Simulation summary

Compound & Symmetry & Case & Functional & Remark & off-centre displacement of the P atom at charge +7 [Å] \\
\hline
rutile TiO$_{2}$ & P4$_{2}$/mnm, #136 & phosphorus substitutional on oxygen & DFT-r2SCAN & this charge state isn't settled & 1.68 \\